Calculated properties

BO<sub>3</sub>Rh [R-3c], Ru on the Rh site (Ru<sub>Rh</sub>), sublattice concentration 1/8 by DFT (r2SCAN) => net μ<sub>spin</sub> per cell 0.999 μ_B, maximum atom-resolved spin moment 0.819 μ_B
C<sub>2</sub>NH<sub>8</sub>Br [P2<sub>1</sub>/m], Ge on the N site (Ge<sub>N</sub>), sublattice concentration 1/4 by r2SCAN+D3(BJ) => net μ<sub>spin</sub> per cell 1 μ_B, maximum atom-resolved spin moment 0.182 μ_B
wolframite InNbO<sub>4</sub>, Lu on the Nb site (Lu<sub>Nb</sub>), sublattice concentration 1/4 by r2SCAN+D3(BJ)-ATM => net μ<sub>spin</sub> per cell 2 μ_B, maximum atom-resolved spin moment 0.601 μ_B
L12 Co<sub>3</sub>Ti, W on the Ti site (W<sub>Ti</sub>), sublattice concentration 1/8 by DFT (PBEsol) (remark: doubtful) => net μ<sub>spin</sub> per cell 0.001 μ_B, spin polarization near the Fermi level -4.64 %
BaGa<sub>2</sub>O<sub>4</sub> [Cc], Sn on the Ga site (Sn<sub>Ga</sub>) (site 1 of 2), sublattice concentration 1/8 by DFT (PBEsol) => net μ<sub>spin</sub> per cell 1 μ_B, maximum atom-resolved spin moment 0.156 μ_B
Mg<sub>4</sub>S<sub>5</sub>Se<sub>3</sub>Zn<sub>4</sub> [P3m1], In on the Zn site (In<sub>Zn</sub>) (site 4 of 4), sublattice concentration 1/12 by vdW-DF2 (remark: doubtful) => net μ<sub>spin</sub> per cell 0.002 μ_B, maximum atom-resolved spin moment 0.000 μ_B
AsGa<sub>2</sub>InN<sub>2</sub> [P3m1], neutral vacant Ga site (Va<sub>Ga</sub>) (next to 4 N), 48 atoms per supercell by r2SCAN+D4 (remark: doubtful) => net μ<sub>spin</sub> per cell 0.997 μ_B
PdSiS3 [C2/m], Au substituting for Pd, 1 in 6 by TPSS (remark: doubtful: the moment doesn't fit the electron count, so bands are partly filled on this k-mesh) => net μ<sub>spin</sub> per cell 0.856 μ_B, maximum atom-resolved spin moment 0.250 μ_B
scheelite-type O<sub>4</sub>ScV, Mn on the vanadium site (Mn<sub>V</sub>), sublattice concentration 1/4 by DFT (r2SCAN) => net μ<sub>spin</sub> per cell 2 μ_B, maximum atom-resolved spin moment 1.582 μ_B
In2Al2P3As [Cm], Sn substituting for As, 1 in 4 by DFT-LDA (remark: doubtful) => net μ<sub>spin</sub> per cell 0.487 μ_B, maximum atom-resolved spin moment 0.147 μ_B
LiSrCrF6 [P312], neutral Cr interstitial, 27-atom cell by MS-B86bl => net μ<sub>spin</sub> per cell 15 μ_B, maximum atom-resolved spin moment 3.612 μ_B
Cl<sub>5</sub>Rb<sub>2</sub>STa [I4mm], Sb on the S site (Sb<sub>S</sub>), sublattice concentration 1/4 by r2SCAN+D3(BJ)-ATM => net μ<sub>spin</sub> per cell 1 μ_B, maximum atom-resolved spin moment 0.371 μ_B
ordered Sc<sub>0.625</sub>In<sub>0.375</sub>N [Fmm2], neutral vacant Sc site (Va<sub>Sc</sub>) (site 4 of 4), 32 atoms per supercell by DFT (r2SCAN) (remark: doubtful: the moment doesn't fit the electron count, so bands are partly filled on this k-mesh) => net μ<sub>spin</sub> per cell 2.612 μ_B, maximum atom-resolved spin moment 0.266 μ_B
wurtz-kesterite Li<sub>2</sub>S<sub>4</sub>SnZn, Au on the Zn site (Au<sub>Zn</sub>), 25% Au-doped by TASK => net μ<sub>spin</sub> per cell 1 μ_B, maximum atom-resolved spin moment 0.313 μ_B
N<sub>4</sub>NbTi<sub>3</sub> [Pm-3m], Fe on the Ti site (Fe<sub>Ti</sub>), sublattice concentration 1/12 by hybrid DFT (HSE06) (remark: doubtful) => net μ<sub>spin</sub> per cell 4.588 μ_B
CGe<sub>3</sub>Te<sub>4</sub>Y<sub>8</sub> [R-3m], neutral Y self-interstitial (Y<sub>i</sub>), 32 atoms per supercell by DFT (r2SCAN) (remark: doubtful: the moment doesn't fit the electron count, so bands are partly filled on this k-mesh) => net μ<sub>spin</sub> per cell 1.222 μ_B, maximum atom-resolved spin moment 0.187 μ_B